DFT results

hexagonal Ba1 Nb1 S3 (space group P63/mmc), Zr replacing Nb (Zr(Nb)), 1 in 6 / vdW-DF (remark: doubtful: it includes the strain energy of another functional's geometry) / substitution energy: -1.88 eV
rhombohedral Hg1 Na4 P2 (space group R-3m), Se replacing P (Se(P)), 1 in 8 / PET-OMat-S (machine-learned potential) / substitution energy: -1.05 eV
Cu2ZnSiSe4 (space group I-4), Ga substituting for Zn, 1 in 4 / AM05 (remark: doubtful: it includes the strain energy of another functional's geometry) / substitution energy: 1.20 eV
trigonal Hf1 N3 Ti2 (space group P-3m1), vanadium replacing Ti, 1 in 8 / PET-OMat-S (machine-learned potential) / substitution energy: 1.55 eV
rhombohedral Bi2 Lu1 Pt2 Sc1 (space group R3m), Au replacing Pt (Au(Pt)) (next to 4 Bi, 3 Lu and 1 Sc), 1 in 8 / PBE / substitution energy: 1.32 eV
WMoTe4 (space group P-6m2), Nb substituting for Mo, 1 in 4 / r2SCAN+rVV10 (remark: doubtful: it includes the strain energy of another functional's geometry) / substitution energy: -0.43 eV
orthorhombic ordered PdGe0.5Si0.5 (space group Pmc21), Zn replacing Si (Zn(Si)), 1 in 8 / PBE / substitution energy: -0.22 eV
4H-SiC (space group P63mc), Ga substituting for Si (site 1 of 2), 1 in 16 / LDA (remark: doubtful: it includes the strain energy of another functional's geometry) / substitution energy: 2.63 eV